Computed values

* the reaction N2H4* → NH2NH* + H* on Ru(0001) precovered with 1.3 hfac per nm², 1.59 nm² cell, hfac: hexafluoroacetylacetonate: harmonic transition-state theory on r2SCAN+rVV10//rev-vdW-DF2 (remark: the same calculation in rev-vdW-DF2 missed its lab check on clean surfaces' barriers) log10 k_fwd (s⁻¹) at 200 °C 2.3, log10 k_fwd (s⁻¹) at 300 °C 4.3, log10 k_fwd (s⁻¹) at 400 °C 5.7, 300 °C reverse rate constant per site at unit coverages, log10(k/s⁻¹) -1.0
* the reaction MoBr4* + Al* → MoBr3* + AlBr* on Mo(110) precovered with 14.3 Al per nm², 1.12 nm² cell: harmonic transition-state theory on r2SCAN+rVV10//rev-vdW-DF2 (remark: the same calculation in rev-vdW-DF2 missed its lab check on clean surfaces' barriers; it may split as it lands; may be too fast, as any rise to the separated fragments isn't counted) common logarithm of the rate constant of the forward reaction in s⁻¹ per site, at 200 °C and unit coverages 6.0, common logarithm of the rate constant of the forward reaction in s⁻¹ per site, at 300 °C and unit coverages 7.2, common logarithm of the rate constant of the forward reaction in s⁻¹ per site, at 400 °C and unit coverages 8.0
* decomposition of SiF4* to SiF3* + F* on Ru/Si-terminated RuSi(110) in the CsCl structure type, preloaded with 14.4 Si/nm², 0.97 nm² cell: harmonic transition-state theory on rev-vdW-DF2 (remark: this method missed its lab check on clean surfaces' barriers) log10 k_fwd (s⁻¹) at 200 °C 1.6, log10 k_fwd (s⁻¹) at 300 °C 3.3, log10 k_fwd (s⁻¹) at 400 °C 4.5, log10 of the probability of reaction per surface impingement from the gas at 300 °C -9.9
* dissociation of adsorbed Si2H6 into adsorbed SiH3SiH2 and H on CH2CHCH2-precovered Ni/Si-terminated NiSi(111) (1.7 CH2CHCH2/nm²), 1.16 nm² cell: harmonic transition-state theory on RPBE//rev-vdW-DF2 (remark: an adsorbed state may be short-lived; it may split as it lands; the reactant is unbound in this method, so this means little) log10 k_fwd (s⁻¹) at 200 °C 10.4, log10 k_fwd (s⁻¹) at 300 °C 10.6, log10 k_fwd (s⁻¹) at 400 °C 10.6
* reaction Hf(CH3O)(MeCp)* → Hf(MeCp)* + CH3O* on Hf/N-terminated HfN(100): harmonic transition-state theory on r2SCAN+rVV10//rev-vdW-DF2 (remark: the same calculation in rev-vdW-DF2 missed its lab check on barriers) log10 k_fwd (s⁻¹) at 200 °C -4.9, log10 k_fwd (s⁻¹) at 300 °C -1.9, log10 k_fwd (s⁻¹) at 400 °C 0.3, 300 °C reverse rate constant per site at unit coverages, log10(k/s⁻¹) 5.2
* the reaction Si2H6* → 2 SiH3* on Si-terminated tetragonal MoSi2(112) precovered with 4.8 Cl per nm², 1.24 nm² cell: harmonic transition-state theory on r2SCAN+rVV10//rev-vdW-DF2 (remark: the same calculation in rev-vdW-DF2 missed its lab check on clean surfaces' barriers; the surface itself rearranges; the layer rearranges into a higher form than its reference, and a lower one may exist; DFT didn't follow the whole path; further bonds break past the saddle) log10 k_fwd (s⁻¹) at 200 °C 3.7, log10 k_fwd (s⁻¹) at 300 °C 5.0, log10 k_fwd (s⁻¹) at 400 °C 6.0, 300 °C reverse rate constant per site at unit coverages, log10(k/s⁻¹) -0.4, log10 γ (reaction probability per gas-phase collision with the surface, no blocking by the layer, 300 °C) -8.6
* reaction Ti(CH3CH(CH2)CH3)CpCl2* → TiCpCl2* + CH3CH(CH2)CH3* on Al-terminated Al3Ti(110): harmonic transition-state theory on rev-vdW-DF2 (remark: this method missed its lab check on barriers; an adsorbate's ring lies on the surface, and has nearly left its metal; the saddle is mainly another motion than the bond's breaking) log10 k_fwd (s⁻¹) at 200 °C 5.7, log10 k_fwd (s⁻¹) at 300 °C 7.0, log10 k_fwd (s⁻¹) at 400 °C 7.9
* reaction AlH(N(CH3)2)2* → AlH(N(CH3)2)* + N(CH3)2* on Al-terminated Ni2Al3(10-11): harmonic transition-state theory on optB88-vdW//rev-vdW-DF2 (remark: the same calculation in rev-vdW-DF2 missed its lab check on barriers) log10 k_fwd (s⁻¹) at 200 °C 5.5, log10 k_fwd (s⁻¹) at 300 °C 6.9, log10 k_fwd (s⁻¹) at 400 °C 7.9, 300 °C reverse rate constant per site at unit coverages, log10(k/s⁻¹) 8.0, log10 of the probability of reaction per surface impingement from the gas at 300 °C 0.0
* reaction CH* → C* + H* on Al-terminated γ-TiAl(110) precovered with 15.3 Al per nm², 1.37 nm² cell: harmonic transition-state theory on rev-vdW-DF2 (remark: this method missed its lab check on clean surfaces' barriers) log10 k_fwd (s⁻¹) at 200 °C -1.8, log10 k_fwd (s⁻¹) at 300 °C 0.9, log10 k_fwd (s⁻¹) at 400 °C 2.8, 300 °C reverse rate constant per site at unit coverages, log10(k/s⁻¹) -2.6
* reaction Si2Cl6* → 2 SiCl3* on Si-terminated PtSi(011) (axes b < a < c) precovered with 5.7 Cl per nm², 1.58 nm² cell: harmonic transition-state theory on RPBE//rev-vdW-DF2 (remark: the surface itself rearranges; the layer rearranges into a higher form than its reference, and a lower one may exist; a lower path, on which other bonds change too, may exist; may be too fast, as any rise to the separated fragments isn't counted; the reactant is unbound in this method, so this means little) log10 k_fwd (s⁻¹) at 200 °C -55.9, log10 k_fwd (s⁻¹) at 300 °C -44.1, log10 k_fwd (s⁻¹) at 400 °C -35.9
* reaction of adsorbed SiF with adsorbed H to form adsorbed HF and adsorbed Si on platinum (111): harmonic transition-state theory on r2SCAN+rVV10//rev-vdW-DF2 (remark: the same calculation in rev-vdW-DF2 missed its lab check on barriers) common logarithm of the rate constant of the forward reaction in s⁻¹ per site, at 200 °C and unit coverages -12.9, common logarithm of the rate constant of the forward reaction in s⁻¹ per site, at 300 °C and unit coverages -8.4, common logarithm of the rate constant of the forward reaction in s⁻¹ per site, at 400 °C and unit coverages -5.2, 300 °C reverse rate constant per site at unit coverages, log10(k/s⁻¹) 9.8
* HCOOH(ads) → HCOO(ads) + H(ads) on Ir(111) at a Cl precoverage of 7.8 nm⁻², 1.03 nm² cell: harmonic transition-state theory on optB88-vdW//rev-vdW-DF2 (remark: the same calculation in rev-vdW-DF2 missed its lab check on clean surfaces' barriers; the search may have missed a lower arrangement of the layer) log10 k_fwd (s⁻¹) at 200 °C 1.0, log10 k_fwd (s⁻¹) at 300 °C 2.6, log10 k_fwd (s⁻¹) at 400 °C 3.8, 300 °C reverse rate constant per site at unit coverages, log10(k/s⁻¹) 5.7, log10 γ (reaction probability per gas-phase collision with the surface, no blocking by the layer, 300 °C) -10.0
* cleavage of adsorbed SiH3CH3 to adsorbed CH3 plus adsorbed SiH3 on Si-terminated MnP-type RhSi(011) (b < a < c) precovered to 12.6 Si per nm², 1.58 nm² cell: harmonic transition-state theory on r2SCAN+rVV10//rev-vdW-DF2 (remark: the same calculation in rev-vdW-DF2 missed its lab check on clean surfaces' barriers; the search may have missed a lower arrangement of the layer) log10 k_fwd (s⁻¹) at 200 °C -6.0, log10 k_fwd (s⁻¹) at 300 °C -3.0, log10 k_fwd (s⁻¹) at 400 °C -0.9, 300 °C reverse rate constant per site at unit coverages, log10(k/s⁻¹) -11.4, log10 of the probability of reaction per surface impingement from the gas at 300 °C -15.1
* the reaction SiBr2N(CH3)2* → N(CH3)2* + SiBr2* on Si-terminated HfSi(210) (axes b < c < a): harmonic transition-state theory on RPBE//rev-vdW-DF2 (remark: a bond is so stretched that an adsorbate may be little more than its pieces; the barrier may be far too high, as the path may not begin at the reactant's lowest pose) log10 k_fwd (s⁻¹) at 200 °C 3.5, log10 k_fwd (s⁻¹) at 300 °C 5.2, log10 k_fwd (s⁻¹) at 400 °C 6.5
* reaction Rh(EtCp)(cod)* → Rh(cyclo[C(CHCH3)CHCHCHCH])(cod)* + H* on Rh(111) precovered with 7.6 O per nm², 1.57 nm² cell, cod: 1,5-cyclooctadiene: harmonic transition-state theory on r2SCAN+rVV10//rev-vdW-DF2 (remark: the same calculation in rev-vdW-DF2 missed its lab check on clean surfaces' barriers; includes a transfer of charge that depends on the cell, and is probably overstated; the layer has a lower arrangement that the search missed; the layer rearranges into a higher form than its reference, and a lower one may exist; the search may have missed a lower arrangement of the layer; the slab's lower magnetic state isn't used; may be too fast, as any rise to the separated fragments isn't counted) log10 k_fwd (s⁻¹) at 200 °C 9.5, log10 k_fwd (s⁻¹) at 300 °C 9.9, log10 k_fwd (s⁻¹) at 400 °C 10.2
* CH3C(CH)NH2(ads) → CH2C(CH)NH2(ads) + H(ads) on Al/Cu-terminated θ-CuAl2(101): harmonic transition-state theory on RPBE//rev-vdW-DF2 log10 k_fwd (s⁻¹) at 200 °C 0.4, log10 k_fwd (s⁻¹) at 300 °C 2.5, log10 k_fwd (s⁻¹) at 400 °C 3.9
* TiSi2(131) surface step CH3Br(ad) → CH3(ad) + Br(ad) (Strukturbericht C54, Si/Ti-terminated, cell edges a < b < c): harmonic transition-state theory on optB88-vdW//rev-vdW-DF2 (remark: the same calculation in rev-vdW-DF2 missed its lab check on barriers) log10 k_fwd (s⁻¹) at 200 °C 8.3, log10 k_fwd (s⁻¹) at 300 °C 9.1, log10 k_fwd (s⁻¹) at 400 °C 9.6, 300 °C reverse rate constant per site at unit coverages, log10(k/s⁻¹) -6.1, log10 of the probability of reaction per surface impingement from the gas at 300 °C 0.0
* CoO(Me-amd)* → CoO* + Me-amd* over Co(0001), Me-amd: N,N'-dimethylacetamidinate: harmonic transition-state theory on optB88-vdW//rev-vdW-DF2 (remark: the same calculation in rev-vdW-DF2 missed its lab check on barriers; the saddle has no imaginary mode on a rigid slab) log10 k_fwd (s⁻¹) at 200 °C 4.0, log10 k_fwd (s⁻¹) at 300 °C 5.4, log10 k_fwd (s⁻¹) at 400 °C 6.4, 300 °C reverse rate constant per site at unit coverages, log10(k/s⁻¹) 8.9
* N(CH3)2* → CH3NCH2* + H* on the Si-terminated Mo5Si3(110) surface: harmonic transition-state theory on RPBE//rev-vdW-DF2 log10 k_fwd (s⁻¹) at 200 °C -0.4, log10 k_fwd (s⁻¹) at 300 °C 2.0, log10 k_fwd (s⁻¹) at 400 °C 3.7, 300 °C reverse rate constant per site at unit coverages, log10(k/s⁻¹) 0.7
* reaction NiH(tmeda)Cl* → Ni(tmeda)Cl* + H* on Ni(111), tmeda: tetramethylethylenediamine: harmonic transition-state theory on RPBE//rev-vdW-DF2 log10 k_fwd (s⁻¹) at 200 °C 11.2, log10 k_fwd (s⁻¹) at 300 °C 11.5, log10 k_fwd (s⁻¹) at 400 °C 11.7, 300 °C reverse rate constant per site at unit coverages, log10(k/s⁻¹) 11.4
* surface step SiH3CH3* → CH3* + SiH3* on Si-terminated tetragonal WSi2(112) with a preadsorbed N(CH3)2 coverage of 4.0 nm⁻², 1.24 nm² cell: harmonic transition-state theory on rev-vdW-DF2 (remark: this method missed its lab check on clean surfaces' barriers; the barrier may be too low, as DFT didn't follow the whole path) log10 k_fwd (s⁻¹) at 200 °C -5.6, log10 k_fwd (s⁻¹) at 300 °C -2.3, log10 k_fwd (s⁻¹) at 400 °C 0.0, 300 °C reverse rate constant per site at unit coverages, log10(k/s⁻¹) -4.5, log10 γ (reaction probability per gas-phase collision with the surface, no blocking by the layer, 300 °C) -15.1
* bond cleavage in TaH3* yielding TaH2* + H* on ε-TaN(10-11) terminated by N atoms: harmonic transition-state theory on rev-vdW-DF2 (remark: this method missed its lab check on barriers) log10 k_fwd (s⁻¹) at 200 °C 7.3, log10 k_fwd (s⁻¹) at 300 °C 8.2, log10 k_fwd (s⁻¹) at 400 °C 8.9, 300 °C reverse rate constant per site at unit coverages, log10(k/s⁻¹) 6.2
* SiCH3(ads) → CH3(ads) + Si(ads) on CoSi2(110) (Co/Si termination): harmonic transition-state theory on optB88-vdW//rev-vdW-DF2 (remark: the same calculation in rev-vdW-DF2 missed its lab check on barriers) log10 k_fwd (s⁻¹) at 200 °C -2.5, log10 k_fwd (s⁻¹) at 300 °C 0.2, log10 k_fwd (s⁻¹) at 400 °C 2.0, 300 °C reverse rate constant per site at unit coverages, log10(k/s⁻¹) 5.2
* AlCl3F* → AlCl3* + F* on the Al-terminated D0₂₃ ZrAl3(110) surface: harmonic transition-state theory on rev-vdW-DF2 (remark: this method missed its lab check on barriers) log10 k_fwd (s⁻¹) at 200 °C 11.3, log10 k_fwd (s⁻¹) at 300 °C 11.6, log10 k_fwd (s⁻¹) at 400 °C 11.8, 300 °C reverse rate constant per site at unit coverages, log10(k/s⁻¹) 9.3